DFT results

compound & symmetry & functional & remark & formation energy [eV/atom] \\
\hline
Na$_{2}$NbO$_{6}$Ta & P4/mmm & MACE-MPA-0 (machine-learned potential) & - & -2.7 \\
AgAsK$_{2}$ & Cmcm & PET-OMAD-S+D3(BJ) (machine-learned potential) & - & -0.4 \\
Mg3ZnS3Se & Amm2 & DFT (PBE) & - & -1.2 \\
ordered Sn$_{0.2}$Si$_{0.8}$ & C2 & DFT (PBE) & doubtful: it includes the strain energy of another functional's geometry & 0.1 \\
TiIrO4 & Cmmm & MACE-MPA-0 (machine-learned potential) & - & -2.0 \\
MoSe$_{2}$Te$_{2}$Zr & Pm & rev-vdW-DF2 & - & -0.7 \\
Mg3CdO4 & C2/m & DFT (PBEsol) & doubtful: it includes the strain energy of another functional's geometry & -2.4 \\
delafossite InCuO2 & R-3m & DFT (PBE) & - & -1.1 \\
ordered W$_{0.6}$Mo$_{0.4}$ & Fmmm & DFT (PBEsol) & - & 0.0 \\
GeSc$_{2}$Se$_{2}$Te$_{2}$ & Imm2 & DFT (PBEsol) & - & -1.0 \\
C$_{2}$CrMo & P-3m1 & SevenNet-0 (machine-learned potential) & - & 0.0 \\
MoNTa & P4/nmm & DFT (PBEsol) & - & -0.9 \\